Relaxed structures from a DFT study of P on C's site at the C core of the basal 30° Shockley partial in SiC (P63mc)

They can include metastable forms and reference structures, such as a clean host or a free molecule. Learned potentials proposed many of the starting structures, and made any amorphous part.

The defect in the dipole's cell (C447PSi448, charge +1), relaxed in r2SCAN:
896
Lattice="19.1785 -20.1684 -0.681 18.2296 20.1684 0.7312 0 0 12.3107" pbc="T T T"
Si 20.826 -2.2 0.134
C 15.444 -0.33 0.116
Si 17.193 0.313 0.054
C 17.269 -17.957 0.192
Si 20.83 -17.332 0.195
C 20.885 -15.441 0.249
C 20.9 -5.354 0.242
Si 19.111 -4.732 0.23
C 19.057 -2.835 0.16
C 24.435 -2.8 0.185
Si 15.509 -2.232 0.197
Si 26.212 -2.137 0.197
Si 11.737 0.358 0.248
C 15.552 -15.435 0.286
Si 19.111 -14.81 0.26
C 19.141 -12.914 0.291
C 24.5 -12.924 0.314
Si 15.585 -12.293 0.325
Si 20.924 -12.29 0.292
C 15.593 -10.407 0.326
C 20.933 -10.398 0.303
Si 17.372 -9.779 0.303
Si 22.714 -9.762 0.324
C 17.367 -7.886 0.285
C 22.708 -7.861 0.317
Si 15.589 -7.277 0.301
Si 20.921 -7.246 0.284
C 15.573 -5.391 0.275
Si 13.796 -4.803 0.336
Si 24.476 -4.696 0.278
C 13.761 -2.909 0.309
Si 10.237 -2.331 0.349
C 13.805 -12.906 0.365
C 10.256 -10.395 0.429
C 26.287 -10.4 0.384
Si 12.036 -9.784 0.377
C 12.032 -7.9 0.359
Si 10.247 -7.304 0.424
Si 26.286 -7.209 0.392
C 10.24 -5.433 0.432
C 26.282 -5.298 0.358
Si 28.07 -9.764 0.45
C 28.067 -7.853 0.476
Si 8.471 -4.794 0.499
Si 29.896 -4.697 0.543
C 8.479 -2.911 0.538
C 31.673 -5.348 0.596
C 29.941 -2.8 0.603
Si 8.627 0.25 0.597
C 3.216 -2.845 0.666
Si 4.992 -2.222 0.652
Si 31.754 -2.191 0.69
C 5.066 -0.327 0.75
C 31.881 -0.296 0.837
Si 3.317 0.313 0.778
Si 35.419 0.321 0.838
Si 30.144 0.344 0.91
C 3.421 2.203 0.874
Si 7.036 2.793 0.939
C 8.835 2.116 0.988
C 30.203 2.242 1.025
Si 33.739 2.844 0.961
C 7.085 4.689 0.995
Si 5.297 5.342 0.964
Si 7.108 7.866 1.04
Si 28.481 2.971 1.142
Si 10.693 5.309 1.122
Si 32.017 5.372 1.07
C 10.688 7.218 1.123
C 28.49 4.826 1.163
Si 26.71 5.419 1.241
C 26.707 7.296 1.232
Si 12.472 7.861 1.205
Si 28.487 7.9 1.173
C 12.464 9.758 1.215
Si 24.925 10.396 1.228
C 24.927 12.278 1.225
Si 12.472 12.926 1.248
C 25 2.252 1.315
C 12.499 4.704 1.262
C 23.183 4.753 1.322
Si 16.083 5.362 1.332
Si 21.407 5.374 1.342
C 16.053 7.253 1.285
C 21.383 7.265 1.309
Si 17.83 7.881 1.304
Si 23.154 7.896 1.284
C 17.818 9.768 1.292
C 23.148 9.776 1.266
Si 14.249 10.395 1.261
Si 19.597 10.401 1.292
C 14.253 12.294 1.282
C 19.603 12.294 1.3
Si 17.827 12.917 1.308
Si 23.156 12.907 1.271
C 17.852 14.806 1.339
C 23.171 14.79 1.302
Si 16.08 15.44 1.339
Si 21.406 15.431 1.337
Si 25.079 0.353 1.437
C 14.34 2.2 1.419
C 19.712 2.216 1.429
Si 12.528 2.824 1.369
Si 17.928 2.843 1.43
Si 23.227 2.865 1.372
C 17.868 4.729 1.359
C 16.131 17.335 1.4
Si 17.92 17.965 1.417
C 23.348 -0.297 1.527
Si 19.827 0.321 1.541
C 18.001 19.86 1.495
C 18.083 -0.324 1.588
Si 14.459 0.311 1.608
C 19.929 -17.959 1.72
Si 18.164 -17.329 1.739
C 16.402 -2.85 1.736
C 21.734 -2.823 1.695
Si 18.163 -2.214 1.69
Si 23.506 -2.182 1.689
C 12.659 -0.351 1.746
C 18.214 -15.44 1.794
Si 16.445 -14.807 1.824
Si 21.789 -14.814 1.797
C 21.818 -12.915 1.828
Si 18.252 -12.292 1.835
C 18.261 -10.404 1.841
Si 20.04 -9.77 1.839
C 14.695 -7.887 1.849
C 20.033 -7.873 1.825
Si 18.252 -7.258 1.817
C 18.23 -5.368 1.782
C 23.584 -5.334 1.819
Si 16.449 -4.747 1.797
Si 21.786 -4.719 1.776
C 27.209 -2.72 1.815
Si 12.822 -2.247 1.823
C 16.471 -12.915 1.855
Si 12.924 -12.28 1.915
Si 23.604 -12.291 1.85
C 12.927 -10.402 1.908
C 23.61 -10.395 1.869
Si 14.703 -9.779 1.868
Si 25.393 -9.757 1.913
C 25.389 -7.846 1.92
Si 12.912 -7.284 1.889
Si 23.599 -7.23 1.861
C 12.891 -5.397 1.878
Si 11.11 -4.774 1.948
Si 27.193 -4.653 1.903
Si 9.362 -9.783 1.977
C 9.358 -7.907 1.967
Si 7.586 -7.282 2.025
Si 28.966 -7.221 2.033
C 7.594 -5.404 2.049
C 11.065 -2.841 1.954
C 28.976 -5.316 2.051
Si 5.833 -4.753 2.107
Si 7.656 -2.262 2.121
Si 29.054 -2.158 2.144
Si 32.581 -4.72 2.16
C 5.871 -2.857 2.165
C 32.632 -2.824 2.228
Si 2.344 -2.208 2.216
C 7.815 -0.368 2.2
Si 34.431 -2.2 2.266
C 2.416 -0.313 2.294
Si 0.663 0.319 2.317
Si 6.012 0.289 2.28
Si 27.639 0.55 2.347
C 34.521 -0.305 2.366
Si 32.762 0.33 2.402
C 6.119 2.176 2.445
Si 4.336 2.822 2.43
C 29.276 -0.293 2.455
C 32.845 2.219 2.496
C 4.391 4.715 2.487
Si 9.773 2.735 2.619
Si 31.093 2.86 2.566
C 9.789 4.649 2.623
C 31.125 4.749 2.615
Si 7.995 5.315 2.558
C 8.006 7.225 2.583
C 27.621 2.369 2.705
Si 29.37 5.416 2.695
C 29.376 7.293 2.704
Si 9.79 7.856 2.652
C 9.786 9.759 2.679
Si 11.569 10.398 2.745
Si 25.854 2.917 2.825
C 25.828 4.79 2.798
Si 13.399 5.345 2.802
Si 24.056 5.396 2.845
C 13.377 7.24 2.76
C 18.721 7.257 2.85
C 24.042 7.281 2.821
Si 15.156 7.875 2.811
Si 20.495 7.886 2.846
Si 25.817 7.9 2.777
C 15.144 9.764 2.807
C 20.485 9.771 2.83
C 25.813 9.774 2.76
Si 16.926 10.399 2.829
Si 22.261 10.402 2.81
C 11.57 12.303 2.772
C 16.932 12.294 2.842
C 22.266 12.29 2.812
Si 15.152 12.919 2.83
Si 20.494 12.915 2.839
C 11.605 2.139 2.895
C 22.36 2.23 2.93
C 15.193 4.719 2.867
C 20.529 4.737 2.893
Si 18.75 5.365 2.89
C 15.178 14.81 2.862
C 20.515 14.802 2.871
Si 18.747 15.437 2.888
C 18.793 17.33 2.946
C 26.058 -0.247 2.99
Si 22.456 0.335 3.048
C 17.041 2.207 2.974
Si 15.245 2.832 2.952
Si 20.583 2.85 2.953
C 15.409 -0.334 3.131
C 20.71 -0.312 3.097
Si 17.16 0.311 3.091
C 19.056 -2.837 3.242
Si 20.823 -2.2 3.215
C 17.269 -17.957 3.269
Si 20.831 -17.332 3.271
C 20.886 -15.442 3.326
Si 19.111 -14.81 3.337
C 15.565 -5.38 3.348
C 20.899 -5.355 3.322
Si 19.111 -4.733 3.31
C 13.745 -2.872 3.338
C 24.452 -2.787 3.261
Si 15.496 -2.226 3.26
Si 26.24 -2.117 3.28
Si 11.792 0.259 3.33
C 15.552 -15.435 3.363
C 13.806 -12.906 3.442
C 19.141 -12.914 3.369
C 24.498 -12.922 3.391
Si 15.585 -12.292 3.402
Si 20.924 -12.29 3.369
C 15.593 -10.407 3.401
C 20.933 -10.398 3.38
Si 17.37 -9.776 3.38
Si 22.714 -9.763 3.401
C 12.031 -7.901 3.437
C 17.363 -7.882 3.361
C 22.707 -7.862 3.395
Si 15.585 -7.268 3.377
Si 20.921 -7.246 3.362
C 26.285 -5.298 3.434
Si 13.785 -4.768 3.39
Si 24.482 -4.689 3.355
C 10.255 -10.394 3.507
C 26.288 -10.401 3.461
Si 12.035 -9.783 3.454
Si 28.07 -9.764 3.527
Si 10.25 -7.295 3.489
Si 26.286 -7.209 3.468
C 10.246 -5.421 3.496
C 28.067 -7.853 3.554
Si 8.472 -4.794 3.587
Si 29.894 -4.698 3.626
C 8.472 -2.918 3.648
Si 10.225 -2.319 3.603
C 31.673 -5.348 3.675
C 3.217 -2.844 3.738
C 29.937 -2.802 3.693
Si 4.994 -2.222 3.721
Si 31.749 -2.186 3.774
C 5.077 -0.327 3.794
Si 3.322 0.313 3.835
Si 8.587 0.265 3.843
C 31.861 -0.293 3.933
Si 35.421 0.321 3.916
C 3.424 2.203 3.948
Si 30.103 0.352 4.005
Si 7.028 2.807 4.022
Si 33.739 2.845 4.039
Si 5.295 5.346 4.042
C 8.808 2.141 4.084
C 30.206 2.24 4.109
C 7.079 4.697 4.074
Si 32.018 5.372 4.147
Si 7.109 7.865 4.117
C 10.215 -0.505 4.165
Si 28.476 2.927 4.229
C 28.486 4.802 4.245
Si 10.698 5.305 4.194
C 10.69 7.216 4.199
C 12.503 4.695 4.327
Si 26.713 5.413 4.319
C 26.708 7.293 4.31
Si 12.472 7.862 4.282
Si 28.486 7.901 4.251
C 12.464 9.758 4.293
C 23.148 9.776 4.343
Si 14.248 10.396 4.339
Si 24.925 10.397 4.306
C 24.926 12.28 4.301
Si 12.472 12.926 4.325
Si 23.156 12.908 4.346
C 25.001 2.261 4.389
Si 12.54 2.807 4.421
Si 23.229 2.866 4.446
C 17.866 4.727 4.436
C 23.183 4.754 4.399
Si 16.08 5.355 4.405
Si 21.407 5.375 4.419
C 16.052 7.249 4.361
C 21.384 7.266 4.387
Si 17.829 7.88 4.382
Si 23.154 7.896 4.361
C 17.817 9.767 4.37
Si 19.596 10.401 4.37
C 14.253 12.294 4.359
C 19.602 12.293 4.378
Si 17.827 12.917 4.386
C 17.852 14.806 4.418
C 23.172 14.792 4.375
Si 16.08 15.44 4.416
Si 21.407 15.431 4.413
Si 25.12 0.37 4.498
C 14.358 2.193 4.493
C 19.707 2.215 4.506
Si 17.921 2.838 4.505
C 16.132 17.334 4.477
Si 17.92 17.964 4.495
C 23.371 -0.289 4.587
Si 19.806 0.32 4.614
C 18.001 19.859 4.575
C 18.047 -0.321 4.655
Si 14.544 0.3 4.662
C 19.931 -17.96 4.798
Si 18.165 -17.33 4.817
C 16.386 -2.844 4.812
C 21.74 -2.821 4.77
Si 18.15 -2.212 4.765
Si 23.512 -2.174 4.762
C 12.856 -0.371 4.754
C 18.215 -15.44 4.871
Si 16.445 -14.807 4.902
Si 21.786 -14.81 4.875
C 16.471 -12.914 4.933
C 21.816 -12.913 4.906
Si 18.251 -12.292 4.912
Si 23.604 -12.291 4.928
C 18.26 -10.403 4.918
C 23.61 -10.395 4.947
Si 14.707 -9.783 4.945
Si 20.039 -9.769 4.916
C 14.705 -7.898 4.925
C 20.031 -7.873 4.902
Si 18.248 -7.257 4.895
Si 23.6 -7.23 4.937
C 12.927 -5.424 4.947
C 18.225 -5.366 4.859
C 23.586 -5.335 4.893
Si 16.441 -4.742 4.872
Si 21.789 -4.718 4.852
C 27.2 -2.73 4.897
Si 12.875 -2.267 4.886
Si 12.924 -12.28 4.991
C 12.929 -10.401 4.985
Si 25.393 -9.757 4.99
C 9.362 -7.895 5.042
C 25.389 -7.845 4.997
Si 12.929 -7.295 4.962
Si 11.153 -4.843 5.021
Si 27.19 -4.656 4.982
C 11.168 -3.01 5.024
Si 9.364 -9.776 5.054
Si 7.585 -7.281 5.102
Si 28.965 -7.222 5.111
C 7.588 -5.407 5.127
C 28.974 -5.32 5.129
Si 5.825 -4.757 5.184
Si 32.583 -4.721 5.236
C 5.841 -2.87 5.244
Si 7.597 -2.252 5.201
Si 29.024 -2.147 5.223
C 32.637 -2.827 5.303
Si 2.351 -2.208 5.294
Si 34.433 -2.2 5.343
C 7.611 -0.356 5.297
C 2.435 -0.313 5.37
C 34.527 -0.306 5.44
Si 0.671 0.318 5.393
Si 5.922 0.304 5.369
C 29.163 -0.262 5.516
Si 32.774 0.331 5.471
C 6.096 2.19 5.523
Si 4.327 2.834 5.509
C 32.849 2.22 5.573
Si 31.097 2.862 5.64
C 4.385 4.722 5.565
Si 7.997 5.316 5.634
Si 9.792 2.748 5.681
C 9.794 4.658 5.699
C 31.127 4.75 5.692
C 8.007 7.226 5.662
Si 9.79 7.856 5.728
C 27.592 2.372 5.778
Si 29.372 5.418 5.764
C 13.374 7.236 5.837
C 29.377 7.294 5.778
C 9.786 9.759 5.756
C 25.814 9.777 5.836
Si 11.569 10.398 5.823
C 11.569 12.303 5.85
C 10.241 -0.515 5.904
C 11.636 2.157 5.945
Si 25.84 2.928 5.899
C 15.19 4.718 5.947
C 25.822 4.797 5.877
Si 13.395 5.338 5.876
Si 24.052 5.4 5.922
C 18.722 7.257 5.927
C 24.041 7.284 5.899
Si 15.155 7.873 5.887
Si 20.495 7.886 5.923
Si 25.817 7.902 5.854
C 15.143 9.763 5.883
C 20.485 9.771 5.907
Si 16.926 10.398 5.906
Si 22.261 10.402 5.887
C 16.931 12.293 5.92
C 22.267 12.292 5.889
Si 15.153 12.918 5.908
Si 20.494 12.916 5.917
C 15.179 14.809 5.94
C 20.516 14.803 5.948
C 25.951 -0.285 6.047
C 22.364 2.23 6.006
Si 15.24 2.83 6.027
Si 20.585 2.849 6.028
C 20.53 4.737 5.97
Si 18.75 5.364 5.965
Si 18.748 15.437 5.966
C 18.796 17.332 6.024
Si 22.468 0.335 6.112
Si 27.593 0.554 6.142
C 17.037 2.207 6.056
C 15.4 -0.329 6.243
C 20.719 -0.313 6.161
Si 11.868 0.267 6.176
Si 17.156 0.313 6.183
C 17.269 -17.957 6.347
C 19.058 -2.837 6.312
C 24.435 -2.8 6.34
Si 15.496 -2.222 6.35
Si 20.826 -2.201 6.287
Si 20.83 -17.332 6.35
C 15.552 -15.435 6.441
C 20.885 -15.442 6.404
Si 19.111 -14.809 6.415
C 19.141 -12.914 6.446
Si 20.924 -12.29 6.447
C 17.363 -7.882 6.44
Si 20.921 -7.246 6.439
C 15.564 -5.38 6.428
C 20.9 -5.355 6.397
Si 19.112 -4.733 6.383
Si 24.476 -4.696 6.433
C 13.745 -2.867 6.434
Si 26.212 -2.137 6.352
C 13.806 -12.906 6.52
C 24.499 -12.924 6.469
Si 15.585 -12.292 6.48
C 15.593 -10.407 6.48
C 20.933 -10.398 6.458
C 26.287 -10.4 6.538
Si 12.035 -9.783 6.531
Si 17.37 -9.776 6.458
Si 22.714 -9.762 6.478
C 12.03 -7.901 6.51
C 22.708 -7.861 6.472
Si 15.584 -7.268 6.454
Si 26.286 -7.209 6.547
C 26.282 -5.298 6.514
Si 13.785 -4.766 6.466
Si 10.245 -2.321 6.494
C 10.256 -10.396 6.583
Si 28.07 -9.764 6.605
C 28.067 -7.853 6.632
Si 10.25 -7.294 6.573
C 10.247 -5.418 6.578
Si 8.475 -4.789 6.652
Si 29.896 -4.697 6.699
C 8.485 -2.907 6.693
Si 8.658 0.252 6.748
C 31.673 -5.348 6.752
C 3.217 -2.844 6.822
C 29.941 -2.8 6.759
Si 4.993 -2.222 6.806
Si 31.754 -2.191 6.845
C 5.069 -0.327 6.903
Si 3.319 0.313 6.932
C 31.881 -0.297 6.992
Si 35.419 0.321 6.993
C 3.422 2.204 7.028
Si 30.144 0.344 7.066
C 8.839 2.123 7.139
Si 7.038 2.794 7.09
Si 33.739 2.844 7.117
C 7.085 4.69 7.15
Si 5.297 5.342 7.118
C 30.203 2.242 7.181
Si 32.017 5.372 7.225
Si 7.108 7.867 7.194
Si 28.481 2.971 7.297
C 28.49 4.826 7.319
Si 10.692 5.31 7.273
C 10.688 7.219 7.277
Si 28.487 7.899 7.328
C 12.495 4.698 7.407
Si 26.71 5.418 7.396
C 16.053 7.252 7.437
C 26.707 7.296 7.387
Si 12.471 7.86 7.36
Si 23.154 7.896 7.44
C 12.464 9.757 7.371
C 17.818 9.768 7.447
C 23.148 9.776 7.421
Si 14.248 10.394 7.416
Si 19.596 10.401 7.448
Si 24.924 10.396 7.383
C 14.253 12.293 7.437
C 24.926 12.278 7.379
Si 12.472 12.926 7.403
Si 23.155 12.907 7.425
C 25 2.252 7.47
Si 12.522 2.813 7.484
Si 23.227 2.865 7.526
C 17.868 4.729 7.512
C 23.183 4.753 7.477
Si 16.082 5.361 7.478
Si 21.407 5.374 7.497
C 21.383 7.265 7.464
Si 17.83 7.881 7.459
C 19.602 12.293 7.455
Si 17.827 12.917 7.464
C 17.852 14.806 7.495
C 23.171 14.791 7.456
Si 16.08 15.44 7.494
Si 21.406 15.431 7.492
Si 25.079 0.352 7.592
C 14.337 2.2 7.579
C 19.713 2.216 7.581
Si 17.928 2.842 7.577
C 16.131 17.335 7.555
Si 17.92 17.965 7.572
C 18.084 -0.325 7.715
C 23.347 -0.297 7.681
Si 14.459 0.312 7.746
Si 19.827 0.321 7.683
C 18.001 19.86 7.651
C 21.734 -2.823 7.85
Si 18.163 -2.215 7.838
Si 23.506 -2.182 7.844
C 12.658 -0.352 7.809
C 19.929 -17.959 7.875
Si 18.164 -17.329 7.894
C 18.214 -15.44 7.949
C 18.231 -5.368 7.935
Si 16.45 -4.748 7.945
Si 21.786 -4.719 7.93
C 16.401 -2.851 7.886
Si 16.445 -14.807 7.979
Si 21.788 -14.814 7.952
C 16.471 -12.915 8.01
C 21.818 -12.915 7.983
Si 18.252 -12.293 7.99
Si 23.604 -12.291 8.005
C 18.261 -10.404 7.995
C 23.61 -10.395 8.024
Si 14.703 -9.78 8.022
Si 20.04 -9.77 7.993
C 14.695 -7.888 8.002
C 20.033 -7.873 7.98
Si 12.912 -7.284 8.036
Si 18.252 -7.258 7.972
Si 23.599 -7.229 8.016
C 12.891 -5.398 8.016
C 23.584 -5.334 7.974
C 27.209 -2.72 7.971
Si 12.824 -2.246 7.957
Si 12.924 -12.28 8.069
C 12.927 -10.402 8.062
Si 9.362 -9.782 8.129
Si 25.393 -9.756 8.068
C 9.358 -7.906 8.115
C 25.389 -7.846 8.075
Si 11.111 -4.774 8.1
Si 27.193 -4.653 8.059
C 11.067 -2.839 8.111
Si 7.586 -7.282 8.177
Si 28.966 -7.221 8.189
C 7.594 -5.404 8.2
C 28.976 -5.316 8.206
Si 5.833 -4.752 8.261
Si 32.581 -4.72 8.315
C 5.872 -2.857 8.319
Si 7.657 -2.261 8.272
Si 29.054 -2.158 8.299
C 32.632 -2.824 8.383
Si 2.344 -2.208 8.371
Si 34.431 -2.2 8.422
C 7.819 -0.366 8.35
C 2.416 -0.313 8.448
Si 6.014 0.29 8.431
C 34.521 -0.305 8.521
Si 0.663 0.319 8.471
Si 27.638 0.55 8.503
C 29.276 -0.293 8.61
Si 32.762 0.33 8.557
C 6.12 2.177 8.598
Si 4.336 2.823 8.584
C 4.391 4.715 8.642
C 32.845 2.219 8.651
Si 31.093 2.86 8.722
Si 7.989 5.324 8.713
C 8.003 7.23 8.739
Si 9.745 2.764 8.761
C 9.779 4.666 8.777
C 31.125 4.749 8.77
Si 29.37 5.416 8.85
Si 9.789 7.857 8.807
C 9.786 9.759 8.834
C 27.621 2.369 8.861
C 13.374 7.234 8.915
C 29.376 7.293 8.859
Si 25.817 7.9 8.933
C 25.813 9.774 8.914
Si 11.569 10.397 8.9
C 11.57 12.303 8.927
C 11.573 2.191 9.016
Si 25.854 2.917 8.98
C 15.195 4.728 9.018
C 20.528 4.737 9.048
C 25.828 4.79 8.953
Si 13.395 5.337 8.952
Si 18.749 5.365 9.044
Si 24.055 5.396 9
C 18.721 7.257 9.005
C 24.042 7.281 8.976
Si 15.155 7.872 8.965
Si 20.494 7.886 9.001
C 15.143 9.762 8.961
C 20.485 9.771 8.985
Si 16.926 10.398 8.984
Si 22.261 10.402 8.965
C 16.931 12.293 8.998
C 22.266 12.29 8.967
Si 15.152 12.918 8.986
Si 20.493 12.915 8.995
C 15.178 14.809 9.017
C 20.515 14.802 9.026
Si 18.747 15.437 9.043
C 26.057 -0.247 9.145
C 17.047 2.208 9.126
C 22.36 2.23 9.085
Si 20.583 2.849 9.106
Si 15.256 2.85 9.091
C 18.793 17.33 9.101
C 20.707 -0.312 9.247
Si 17.199 0.311 9.22
Si 22.455 0.335 9.201
C 15.457 -0.338 9.254
Si 11.643 0.341 9.26
C 17.269 -17.957 9.424
Si 20.831 -17.332 9.426
C 19.055 -2.836 9.394
C 24.451 -2.787 9.416
Si 15.509 -2.238 9.413
Si 20.823 -2.2 9.368
Si 26.24 -2.117 9.436
C 15.552 -15.435 9.518
C 20.886 -15.442 9.481
Si 19.111 -14.81 9.492
C 19.141 -12.915 9.524
C 24.497 -12.92 9.547
Si 20.924 -12.29 9.524
C 20.933 -10.399 9.535
Si 17.372 -9.779 9.535
C 17.367 -7.886 9.516
Si 15.59 -7.278 9.531
Si 20.921 -7.246 9.517
C 15.575 -5.393 9.501
C 20.899 -5.355 9.477
Si 13.799 -4.805 9.52
Si 19.11 -4.733 9.463
Si 24.482 -4.689 9.51
C 13.76 -2.914 9.467
C 13.806 -12.906 9.597
Si 15.585 -12.293 9.557
Si 26.285 -12.3 9.592
C 15.594 -10.407 9.555
C 26.287 -10.399 9.617
Si 12.036 -9.784 9.608
Si 22.714 -9.763 9.556
C 12.032 -7.9 9.59
C 22.707 -7.862 9.55
Si 10.247 -7.305 9.639
Si 26.286 -7.209 9.624
C 10.24 -5.434 9.643
C 26.284 -5.298 9.589
C 10.255 -10.393 9.661
Si 28.07 -9.763 9.683
C 28.067 -7.853 9.709
Si 8.468 -4.799 9.739
Si 10.219 -2.331 9.75
C 31.673 -5.349 9.83
Si 29.894 -4.698 9.781
C 8.469 -2.922 9.802
C 29.937 -2.802 9.849
C 3.217 -2.844 9.893
Si 4.993 -2.222 9.875
Si 31.749 -2.186 9.93
C 5.075 -0.326 9.946
Si 3.321 0.313 9.989
Si 8.565 0.267 9.997
C 31.861 -0.293 10.088
Si 35.421 0.321 10.071
C 3.424 2.203 10.103
Si 30.103 0.352 10.161
C 8.805 2.145 10.237
Si 7.023 2.81 10.177
Si 33.739 2.845 10.194
C 7.076 4.701 10.229
Si 5.292 5.348 10.198
C 10.193 -0.51 10.297
C 30.205 2.24 10.265
Si 10.694 5.307 10.35
Si 32.018 5.372 10.302
Si 28.476 2.927 10.384
C 28.486 4.802 10.4
C 10.69 7.217 10.354
Si 12.472 7.86 10.437
Si 28.486 7.902 10.406
C 12.464 9.757 10.448
C 25 2.261 10.545
C 12.502 4.684 10.484
Si 26.712 5.413 10.474
C 16.053 7.251 10.516
C 21.383 7.265 10.542
C 26.708 7.293 10.465
Si 17.83 7.881 10.537
Si 23.154 7.896 10.517
C 17.818 9.768 10.525
C 23.148 9.776 10.498
Si 14.248 10.394 10.494
Si 19.596 10.401 10.525
Si 24.925 10.397 10.46
C 14.253 12.293 10.515
C 19.603 12.293 10.533
C 24.927 12.279 10.456
Si 12.472 12.926 10.481
Si 17.827 12.917 10.542
Si 23.156 12.907 10.501
C 23.172 14.791 10.529
C 14.387 2.228 10.647
Si 12.531 2.793 10.58
Si 23.228 2.866 10.602
C 17.866 4.727 10.591
C 23.182 4.753 10.554
Si 16.081 5.359 10.56
Si 21.407 5.374 10.575
C 17.852 14.806 10.573
Si 16.08 15.44 10.572
Si 21.406 15.431 10.568
C 16.132 17.334 10.633
C 23.368 -0.289 10.742
Si 25.118 0.37 10.653
C 19.709 2.215 10.661
Si 17.926 2.84 10.659
Si 17.92 17.964 10.65
C 18.002 19.859 10.73
C 18.055 -0.32 10.811
Si 19.813 0.32 10.77
Si 14.792 0.391 10.81
C 21.738 -2.82 10.925
Si 18.155 -2.213 10.92
Si 23.511 -2.174 10.917
P 12.854 -0.378 10.901
C 19.931 -17.96 10.953
Si 18.165 -17.33 10.972
C 18.215 -15.44 11.027
Si 21.785 -14.81 11.031
C 18.226 -5.368 11.014
C 23.585 -5.334 11.049
Si 16.443 -4.751 11.027
Si 21.788 -4.717 11.007
C 16.389 -2.849 10.968
Si 16.445 -14.808 11.057
C 16.47 -12.914 11.088
C 21.816 -12.913 11.062
Si 12.924 -12.28 11.147
Si 18.252 -12.293 11.068
Si 23.603 -12.291 11.084
C 12.928 -10.401 11.14
C 18.261 -10.405 11.073
C 23.61 -10.395 11.102
Si 14.708 -9.786 11.1
Si 20.04 -9.77 11.072
Si 25.393 -9.756 11.146
C 14.707 -7.9 11.081
C 20.032 -7.873 11.058
Si 12.93 -7.302 11.118
Si 18.25 -7.259 11.05
Si 23.599 -7.229 11.092
C 12.927 -5.424 11.103
Si 27.19 -4.656 11.137
C 27.199 -2.73 11.052
Si 12.874 -2.54 11.053
Si 9.363 -9.779 11.209
C 9.362 -7.898 11.197
C 25.389 -7.845 11.153
Si 11.127 -4.887 11.179
C 11.127 -3.058 11.183
Si 7.585 -7.284 11.258
Si 28.965 -7.222 11.267
C 7.586 -5.409 11.282
C 28.974 -5.32 11.285
Si 5.823 -4.759 11.339
Si 32.583 -4.721 11.392
C 5.838 -2.871 11.399
Si 7.592 -2.256 11.355
Si 2.351 -2.208 11.449
Si 29.024 -2.147 11.378
C 32.637 -2.827 11.458
Si 34.433 -2.2 11.498
C 7.597 -0.359 11.45
C 2.435 -0.313 11.525
Si 0.671 0.318 11.549
Si 5.911 0.305 11.523
C 34.527 -0.306 11.596
Si 32.774 0.331 11.626
C 29.163 -0.262 11.671
C 6.094 2.191 11.68
C 32.849 2.221 11.728
Si 4.325 2.835 11.665
C 4.384 4.723 11.721
Si 9.772 2.768 11.844
Si 31.097 2.862 11.796
C 31.127 4.751 11.847
Si 7.992 5.322 11.79
C 8.005 7.229 11.817
C 27.592 2.372 11.934
C 9.787 4.668 11.856
Si 29.372 5.418 11.919
C 29.377 7.295 11.933
Si 9.79 7.856 11.885
C 9.786 9.759 11.911
C 25.822 4.797 12.033
Si 13.395 5.337 12.035
C 13.373 7.234 11.992
Si 15.155 7.872 12.043
Si 25.817 7.901 12.009
C 15.143 9.762 12.039
C 25.814 9.776 11.992
Si 11.569 10.397 11.978
Si 22.262 10.402 12.043
C 11.569 12.303 12.005
C 22.267 12.292 12.044
C 10.215 -0.517 12.075
C 11.612 2.199 12.135
Si 25.839 2.928 12.055
C 15.193 4.729 12.107
C 20.53 4.736 12.126
Si 18.75 5.365 12.122
Si 24.052 5.4 12.078
C 18.721 7.257 12.083
C 24.041 7.283 12.054
Si 20.495 7.886 12.079
C 20.485 9.771 12.063
Si 16.926 10.397 12.062
C 16.931 12.293 12.075
Si 15.153 12.918 12.063
Si 20.494 12.916 12.072
C 15.179 14.808 12.095
C 20.517 14.803 12.103
Si 18.748 15.437 12.121
C 25.95 -0.285 12.202
C 17.043 2.208 12.214
C 22.364 2.23 12.162
Si 20.585 2.849 12.185
Si 15.251 2.853 12.198
C 18.796 17.332 12.179
C 20.716 -0.312 12.323
Si 22.466 0.336 12.269
Si 27.592 0.554 12.297
